ordered PbS₀.₅Te₀.₅ (space group R3m), -1% biaxial strain in the (0001) plane
functional: r2SCAN meta-GGA
average electron effective mass: 0.16 m_e